| Compound | Space group | System | Method | Remark | Change in unrelaxed cleavage energy per Ga atom with respect to the pristine crystal [eV] | Critical cleavage stress σ_c for rigid separation [GPa] | Relative change in peak traction with respect to the pure crystal [%] |
|---|---|---|---|---|---|---|---|
| CoSi2 | Fm-3m, no. 225 | cleavage along a (111) plane doped with Ga at Si sites, fluorite prototype, 2.05 Ga/nm² or 1 per 4 primitive cells in the plane, uncharged cell, cleavage between planes with d = 1.53 Å, Si outermost on both fracture surfaces | r2SCAN | not checked against measurements | -0.41 | 28.8 | -6.3 |